Computed values

Cs2Lu2Bi2S (space group I4/mmm) (+2.4% uniaxial strain along [100]) was studied in BLYP, where its mean density of states in a window of roughly ±0.2 eV centred on EF equals 0.284 states/eV per atom.
Within MACE-MPA-0 (machine-learned potential), orthorhombic AsB2Sb (space group Aem2, no. 39) is found to have a heat of formation of 0.2 eV per atom.
orthorhombic FeNi4Pt3 (space group Pmm2, no. 25) was studied in DFT-PBEsol, where its lowest zone-center optical phonon frequency (negative if imaginary) equals 52.20 cm⁻¹.
hexagonal AlLaZn (space group P6_3mc, no. 186) (same cell size and shape as LaZnIn) was studied in DFT-PBEsol, where its ⟨dNN⟩ equals 2.909 angstrom and its mean bond length between the Al site and its 3 nearest neighbours equals 2.781 angstrom.
Within HSE06+D3, tetragonal HgI (space group I4/mmm, no. 139) (under 2 GPa pressure) is found to have an a-axis length of 4.751 angstrom, a cell length c of 11.66 angstrom, a density of 8.268 g/cc, a ⟨dNN⟩ of 2.688 angstrom, a shortest Hg–neighbor distance in the first coordination shell of 2.616 angstrom and a longest Hg–X distance (X = first-shell neighbor) of 2.760 angstrom. In experiments on HgI (Hg2Cl2 type, I4/mmm) at ambient pressure, a = 4.924, c = 11.633 Å. In experiments on HgI (tetragonal, I4/mmm) at ambient pressure, the density is 7.7 g/cm³.
Within GLLB-SC, orthorhombic AlGaK4Li2P4 (space group I222, no. 23) (biaxially strained by +0.75% in the (001) plane) is found to have a calculated bandgap of 3.2 eV.
monoclinic HgPb5Se6 (space group C2/m, no. 12) was studied in DFT (r2SCAN), where its calculated bandgap equals 0.3 eV.
high-temperature tetragonal La2NiO4 was studied in hybrid DFT (HSE06), where its magnetic moment per atom equals 0.0 μ_B/atom.
moissanite-6H (CSi) was studied in TM, where its calculated bandgap equals 2.0 eV. Experiment gives it a band gap of 3.0 eV (6H, indirect).
Within MACE-MPA-0 (machine-learned potential), monoclinic Mg3N4W (space group C2/m, no. 12) (biaxially strained by +1% in the (001) plane) is found to have an average volume per atom of 13 Å^3/atom.
trigonal CuNi2Sn2 (space group P3m1, no. 156) (same cell size and shape as Ni2AuSn2) was studied in DFT (LDA), where its mean density of states in a window of roughly ±0.2 eV centred on EF equals 0.383 states/eV per atom.
trigonal LiNaS4V2 (space group P-3m1, no. 164) was studied in PET-OMAD-S (machine-learned potential), where its average volume per atom equals 15 Å^3/atom.